First-principles data

perovskite-phase BaTiO3 with Pb occupying 4 of the Ba sites in 8 formula units, stress-free crystal modeled by one SQS with P42mc symmetry, pseudocubic lattice constants a ≤ b ≤ c; r²SCAN+rVV10 (remark: not checked against measurements); lattice constant a: 3.929 Å; unit-cell edge length b: 3.929 Å; cell length c: 4.118 Å; cell volume divided by the number of formula units: 63.55 Å^3; average cation–anion–cation bond angle between linked octahedra: 170.3 °
O vacancy with 2 N in place of 2 O beside it near the interface of orthorhombic Hf0.5Zr0.5O2(100) on amorphous SiO2, orthorhombic Hf0.5Zr0.5O2 side, distance to interface 1 = 0.3 Å; DFT-r2SCAN (remark: one site in one model; one charge is only metastable; the defect moves or rebonds away from this site; includes a wider rearrangement of the stack; the same calculation in HSE06 missed its lab check); defect charge transition energy (0/-1) above the valence band edge of orthorhombic Hf0.5Zr0.5O2: 5.97 eV
amorphous In-Ga-O with In:Ga = 2:1, O atom (bonded to 2 In and 1 Ga; 3.81 Å from the defect) at interstitial H (charge -1; as a hydroxyl; nearest metals In at 2.8 Å, In at 2.9 Å, Ga at 2.9 Å, In at 3.0 Å and In at 3.1 Å); HSE06 on r²SCAN geometries (remark: such values missed their lab check; a learned potential made the glass; metals trap two of the electrons, and in HSE06 such forms are almost never as stable as charge +1; includes a lasting rearrangement of the glass); C_Q(¹⁷O): 4.24 MHz
B1-phase AlN with Mg occupying 37.5% and W occupying 12.5% of cation sites, zero stress, one Al24Mg18W6N48 special quasirandom structure (SQS); r²SCAN+rVV10; Bader charge of Al (average): 2.53 e; Bader charge of Mg (average): 1.71 e; Bader charge of W (average): 2.61 e; Bader charge of N (average): -2.23 e
Pb2ZrTiO6 (R3m), Bi on Zr's site, in the growth that favours it most, with chemical potentials relative to the elements of -1.58 eV for Bi and -9.04 eV for Zr; r²SCAN with HSE06 band edges (remark: not checked against measurements); formation energy (charge +1, Fermi level at VBM): -0.17 eV; formation energy (charge -1, Fermi level at VBM): 2.54 eV
Ti-Al compound TiAl3 (No. 139), Cd_Al center, lowest-energy inequivalent site, rich limits bounded by the elemental phases or spontaneous vacancy formation, competing compounds not considered; PBEsol on r²SCAN geometries (remark: not checked against measurements); solution energy of Cd under Ti-rich conditions, relative to bulk Cd: 0.45 eV; solution energy of Cd under Al-rich conditions, relative to bulk Cd: 0.99 eV
bare ruthenium (0001) substrate, band of the antisymmetric deformation of CH3 bonded to Si (mixed with the antisymmetric deformation of CH3 bonded to Ru and Si; 2 modes per cell) at the reacting site after the step SiHMe3 → SiMe3* + H*, cell area 1.0 nm²; rev-vdW-DF2 (remark: not checked against measurements; the product may have lower forms); per-cell infrared absorption intensity for light polarized normal to the surface: 0.4 km/mol
amorphous HfO2 with 6.7 OH groups/nm², surface O atom (bonded to H and Hf, and to Hf of the adsorbate; donating an H bond to O; 0.9 Å below the adsorbate-free surface's top heavy atom) beside the adsorbed product of the step O-H* + O-Hf(NEtMe)3* → (O)2Hf(NEtMe)2* + HNEtMe (earlier: Hf(NEtMe)4 binds at O-H and loses NEtMe as HNEtMe), θ = 0.84 nm⁻²; r²SCAN on r²SCAN+rVV10 geometries (remark: one small patch, and a learned potential made the glass; the product may have lower forms); ground-state partial charge on O from Bader analysis: -1.32 e; O Bader charge (core-hole state, incl. hole charge): -1.01 e